interstitial O near the interface of amorphous HfO2 on amorphous InGaZnO4, 3.2 Å into the amorphous HfO2 from interface 2, bonded to 1 Hf + 1 O at charge +2, bonded to 1 Ga + 2 In + 1 Zn at charge -2 by TASK (remark: one site in one model; one charge is only metastable; the glass itself may hold the carrier; the defect moves or rebonds away from this site; its depth differs with its charge; the same calculation in HSE06 missed its lab check) → transition level above valence band of amorphous InGaZnO4 (+1/0) -0.28 eV
Ga_Si close to the interface of the a-SiO2/a-InGaZnO4 heterostructure, model no. 2, interface 1, depth 5.7 Å into a-SiO2, 4 oxygen neighbors by HISS (remark: one site in one model; the same calculation in HSE06 missed its lab check) → transition level above valence band of amorphous InGaZnO4 (0/-1) 0.72 eV
substitutional N on an O site near the amorphous Al2O3/amorphous InGaZnO4 interface, distance from interface 2 into the amorphous InGaZnO4: 6.6 Å by r2SCAN (remark: one site in one model; a metastable level in HSE06; the glass itself may hold the carrier; includes a wider rearrangement of the stack; an unsure charge correction; the same calculation in HSE06 missed its lab check) → transition level above valence band of amorphous InGaZnO4 (+5/+4) 1.14 eV